| crystal | space group | system | functional | remark | quadrupole interaction constant eQV_zz/h for zirconium-91 [MHz] | EFG asymmetry parameter η |
|---|---|---|---|---|---|---|
| monoclinic ZrO2 | P21/c | C on O's site next to Mg on Zr's site, charge -1, spin 1/2, on the O site with 3 Zr at a mean 2.09 Å, about C1 symmetry, nucleus: Zr with 6 O at 2.05 to 2.29 Å and 1 C at 2.61 Å, 2.61 Å from the atom with the most spin | HSE06 | this charge is never the stable one; the sign means little, as η is near 1 | -52.3 | 0.93 |